First-principles data

- La2O2(CN2) in P-3m1, holes: r2SCAN + SOC Seebeck coefficient at 900 K (doping 1e+18 per cm³) 869 μV/K, Seebeck coefficient at 900 K (doping 1e+19 per cm³) 671 μV/K, Seebeck coefficient at 900 K (doping 1e+20 per cm³) 472 μV/K, Seebeck coefficient at 900 K (doping 1e+21 per cm³) 272 μV/K
- Ba2Cu2O3 in C2/m, holes: HSE06 + SOC Seebeck coefficient at 900 K (doping 1e+18 per cm³) 874 μV/K, Seebeck coefficient at 900 K (doping 1e+19 per cm³) 676 μV/K, Seebeck coefficient at 900 K (doping 1e+20 per cm³) 478 μV/K, Seebeck coefficient at 900 K (doping 1e+21 per cm³) 279 μV/K